Computed values

| formula | symmetry | case | theory | remark | result |
|---|---|---|---|---|---|
| Ti(N(CH3)2)Cp(NH) adsorbed on N/Ti-terminated TiN(100) | - | - | rev-vdW-DF2 | - | maximum C-C bond length within the adsorbate 1.43 Å |
| hydrolysis of the Si–Si bond in the SiGe cluster model SiH2(OH)-Si(SiH3)(GeH3)2 in aqueous solution | - | 3 further explicit waters, in pure water, an alternative to the lowest path found, associative path | ωB97M-V/SMD//B3LYP-D4 | this method missed its lab check | activation free energy at 25 °C (largest rise from the reactants or any earlier minimum) 88.3 kJ mol⁻¹ |
| diamond-cubic Ge | Fd-3m | Ni on Ge's site, net spin 2 μB at charge 0 and 1 μB at charge -1 | HISS | the spin is unsure; such values missed their lab check | E_em^vert (e⁻ capture, initial q = 0) 0.82 eV; E_opt (vertical), hole photoionization to the valence band from charge 0 0.24 eV |
| orthorhombic titanium disilicide | Fddd | brittle cleavage parallel to the (111) crystallographic plane, C54 structure, axes b < a < c, cut between atomic planes 0.28 Å apart, with Si outermost on both sides | r2SCAN meta-GGA | - | areal density of broken bonds 57.7 per nm²; P-wave modulus perpendicular to the plane 308 GPa |
| B3 aluminum phosphide | - | Mo in an interstitial position (Mo_i) | r²SCAN with HSE06 band edges | a lower state may be missing | lower limit of the stable charge states 0.00 e |
| amorphous SiO2 with 4.1 OH per nm² | - | reaction O-H* + Hf(NMe2)4 → O-Hf(NMe2)3* + HNMe2 (Hf(NMe2)4 = tetrakis(dimethylamido)hafnium) at a full inhibitor layer of CF3COOH (bound by CF3COOH + OH* → C2O2F3* + H2O; 3.4 per nm²), less one molecule per cell,, 1.45 nm² cell, gas at 10 Pa | transition-state theory on r²SCAN+rVV10 | not checked against measurements; from a constrained structure, not a true saddle; one patch of a glass that a learned potential made; the slab has a lower form; with estimated vibrations | log₁₀ of the net reaction rate per surface site (s⁻¹) at 150 °C, side reactions ignored -1.4; log₁₀ of the net reaction rate per surface site (s⁻¹) at 250 °C, side reactions ignored -2.2; log₁₀ of the net reaction rate per surface site (s⁻¹) at 350 °C, side reactions ignored -2.7 |
| hexagonal niobium disilicide | P6222 | B in an interstitial position (B_i) | LAK + defect scattering theory | not checked against measurements | orientationally averaged specific residual resistivity (dilute limit) 29.8 μΩ cm per at.% |
| low-density amorphous structure of InGaZnO4 at 5.24 grams per cubic centimetre | - | O atom (of those within 4 Å) whose 1s level changes most at an O vacancy (charge 0) | LAK ΔSCF on r²SCAN geometries | not checked against measurements; a learned potential made the glass; some sites aren't minima in HSE06; some sites include a lasting rearrangement of the glass | site-averaged oxygen 1s core-electron binding energy shift (ΔCEBE) for the 5 sites bonded to 1 indium and 2 gallium atoms, relative to the oxygen mean in the defect-free film 0.10 eV; ΔE_B(O 1s) relative to the O average in the defect-free film (mean of the 7 sites coordinated to 1 In, 1 Ga and 1 Zn) -0.35 eV |